Calculated properties

* CaPdO₃ (Cmcm, #63): TPSS (remark: doubtful: it includes the strain energy of another functional's geometry) E_f -1.53 eV/atom
* ordered CdIn₀.₅Al₁.₅O₄ (R3̄m, #166): PBEsol E_f -2.24 eV/atom
* BaRaPd2O6 (P3m1): r2SCAN+D3(BJ) E_f -1.65 eV/atom
* Zr₃Mn₃Co₃SiGe₂ (Imm2, #44): r2SCAN+rVV10 (remark: doubtful: it includes the strain energy of another functional's geometry) E_f -0.26 eV/atom
* AuCu₂Zn (P4/mmm, #123): r2SCAN E_f -0.12 eV/atom
* Mo5Ru3 (Cmmm): PBEsol E_f 0.17 eV/atom
* In3Al3PSb5 (P3m1): r2SCAN E_f -0.25 eV/atom
* Sc2PtCuAl4 (Amm2): optB86b-vdW (remark: doubtful: it includes the strain energy of another functional's geometry) E_f -0.73 eV/atom
* HfAuAl (P6̄m2, #187): r2SCAN E_f -0.61 eV/atom
* ordered HgS₀.₂₅Se₀.₅Te₀.₂₅ (Pmm2, #25): LDA E_f -0.20 eV/atom
* HfRhNiCu (Pmmm, #47): LDA E_f -0.59 eV/atom
* RbSi (P3m1, #156): vdW-DF-cx E_f 0.01 eV/atom
* Ir₅Cd (P4/mmm, #123): PET-OMat-S (machine-learned potential) E_f 0.08 eV/atom
* CuAgSe₄O₁₀ (P1̄, #2): vdW-DF2 E_f -0.78 eV/atom
* KBa₂PO (P4/mmm, #123): PBEsol E_f -1.41 eV/atom
* La₂PdIrMg₄ (Amm2, #38): BEEF-vdW E_f -0.51 eV/atom
* antiperovskite Mn₃ZnN (Pm3̄m, #221): r2SCAN E_f -0.38 eV/atom
* PtRhCuAl₃ (Pmm2, #25): HSE06 E_f -0.46 eV/atom
* SrTa2O6 (P4/mmm): mBEEF E_f -3.22 eV/atom
* Hf₄In₂CO (P3̄m1, #164): r2SCAN E_f -1.06 eV/atom
* RbYRuH₆ (F4̄3m, #216): PBEsol E_f -0.36 eV/atom
* LaScPd2 (P4/mmm): HSE06 (remark: doubtful: it includes the strain energy of another functional's geometry) E_f -0.93 eV/atom
* GeSc4STe6 (P-3m1): r2SCAN+SOC (remark: doubtful: it includes the strain energy of another functional's geometry) E_f -1.22 eV/atom
* CoRhF₆ (R3̄, #148): PBEsol E_f -1.64 eV/atom